DFT results

## rhombohedral PtS2 (No. 166)
r2SCAN+D4 results
rigidity modulus: 25 GPa
modulus of elasticity: 65 GPa

## tetragonal Rb2CdSnTe4 (No. 121)
r2SCAN+rVV10 results
rigidity modulus: 12 GPa
modulus of elasticity: 31 GPa

## Hf6Co7Al16 (Fm-3m)
r2SCAN+rVV10 results
rigidity modulus: 102 GPa
modulus of elasticity: 249 GPa

## Sn2GeO6 (P42/mnm)
r2SCAN meta-GGA results
rigidity modulus: 111 GPa
modulus of elasticity: 285 GPa

## monoclinic Sc3IrO7 (No. 6)
r2SCAN meta-GGA results
rigidity modulus: 76 GPa
modulus of elasticity: 198 GPa

## hexagonal Eu3Ge5 (No. 189)
r2SCAN meta-GGA results
rigidity modulus: 39 GPa
modulus of elasticity: 91 GPa

## hexagonal Bi2Ge3O9 (No. 176)
r2SCAN meta-GGA results
rigidity modulus: 35 GPa
modulus of elasticity: 85 GPa

## rhombohedral Rb6OBr4 (No. 167)
r2SCAN+rVV10 results
rigidity modulus: 9 GPa
modulus of elasticity: 22 GPa

## CaMgNi3B (P6/mmm)
r2SCAN+rVV10 results
rigidity modulus: 56 GPa
modulus of elasticity: 142 GPa

## La3ZrPd12 (P4/mmm)
r2SCAN meta-GGA results
rigidity modulus: 54 GPa
modulus of elasticity: 143 GPa

## Zn5Al4 (I4/mmm)
r2SCAN meta-GGA results
rigidity modulus: 30 GPa
modulus of elasticity: 81 GPa

## hexagonal Sc6TeSe5 (No. 187)
r2SCAN meta-GGA results
rigidity modulus: 45 GPa
modulus of elasticity: 114 GPa

## tetragonal Sr2MgPt7P3 (No. 119)
r2SCAN meta-GGA results
rigidity modulus: 57 GPa
modulus of elasticity: 152 GPa

## CoNiSi (Pnma)
r2SCAN meta-GGA results
rigidity modulus: 94 GPa
modulus of elasticity: 246 GPa

## CuAu5Si (P4/mmm)
r2SCAN meta-GGA results
rigidity modulus: 32 GPa
modulus of elasticity: 90 GPa

## rhombohedral Y3Pd2 (No. 148)
r2SCAN+rVV10 results
rigidity modulus: 10 GPa
modulus of elasticity: 27 GPa

## hexagonal Zr5GeSb3 (No. 193)
r2SCAN+rVV10 results
rigidity modulus: 73 GPa
modulus of elasticity: 184 GPa

## calciotantite (CaTa4O11)
r2SCAN meta-GGA results
rigidity modulus: 57 GPa
modulus of elasticity: 155 GPa

## Zr12Sn3RuO32 (R3m)
r2SCAN meta-GGA results
rigidity modulus: 49 GPa
modulus of elasticity: 136 GPa

## orthorhombic ScSbSe3 (No. 62)
r2SCAN+rVV10 results
rigidity modulus: 19 GPa
modulus of elasticity: 49 GPa

## tetragonal TaPd8 (No. 139)
r2SCAN meta-GGA results
rigidity modulus: 67 GPa
modulus of elasticity: 182 GPa

## hexagonal ThRhSn (No. 189)
r2SCAN meta-GGA results
rigidity modulus: 53 GPa
modulus of elasticity: 139 GPa

## tetragonal RbSH (No. 87)
r2SCAN+rVV10 results
rigidity modulus: 12 GPa
modulus of elasticity: 30 GPa

## rhombohedral Hf12TiN7 (No. 148)
DFT (PBEsol) results
rigidity modulus: 75 GPa
modulus of elasticity: 199 GPa